First-principles data

Calculations on a regular Hf-O bond near the interface of orthorhombic HfO2(100) on amorphous SiO2 (0.6 Å into the orthorhombic HfO2 from interface 1, total charge 0, reaction: Hf-O + HF → Hf-F + H-O) with HISS (remark: one path at one site in one model; not checked against measurements) yield an energy change from the isolated neutral site and gaseous HF to the initial state of -0.32 eV, an energy at the top of the minimum-energy path relative to the unreacted neutral site and isolated HF of -0.01 eV and an energy of the final state with respect to the neutral site plus free HF of -0.61 eV.